Simulation summary

Within MACE-MPA-0 (machine-learned potential), Sn₂RbSb₃O₁₂ (R3̄, #148) is found to have a V/N of 17 Å³ per atom.

Within PBE+D3(BJ), MgGeN₂ (P3m1, #156) (biaxial ε∥ = -2.25%, (0001) plane) (remark: without LO-TO splitting) is found to have a highest-frequency Γ mode without LO–TO splitting of 834 cm^-1.

SnSi₂ (I4/mmm, #139) (external pressure of 3 GPa) was studied in DFT-PBEsol, where its V/N equals 18 Å³ per atom.

Within DFT (r2SCAN), Co4C2AsCl (P-6m2) (at 8 GPa) is found to have an a-axis lattice constant of 2.974 angstrom, a c-axis lattice parameter of 10.82 angstrom, a mass density of 7.412 g/cm^3, a mean NN distance of 2.068 angstrom, a shortest C–neighbor distance in the first coordination shell of 1.894 angstrom and a longest C–X distance (X = first-shell neighbor) of 1.995 angstrom.

CdI₂ (R3̄m, #166) was studied in PBE0@PBE, where its computed energy band gap equals 3.6 eV. In the lab, CdI2 (phase not stated) shows a band gap of 3.1 eV (bulk).

ZrHf2C3 (P-3m1) was studied in DFT-PBEsol, where its c-axis resistivity scaling figure of merit (ρ0λ) equals 28.42 10⁻¹⁶ Ω m².

Within DFT-PBE, CaF₂ (Fm3̄m, #225) (uniaxially strained by -1% along [001]) is found to have a strain energy of 0.772 meV per atom and a σ_uniaxial (tensile > 0) of -1.385 GPa.

Within DFT-PBEsol, MgZn3O4 (P3m1) (-3.6% biaxial strain in the (0001) plane) is found to have a strain component in the direction normal to (0001) of 3.555 %.